Formula	Space group	Case	Method	Result
Hf2NbCN2	P3m1	-	vdW-DF-cx	density of states within about 0.2 eV of the Fermi energy 0.286 states/eV per atom
hexagonal trilithium phosphide	-	+0.5% biaxial strain in the (11-20) plane	PBEsol	(11-20) out-of-plane strain -0.131 %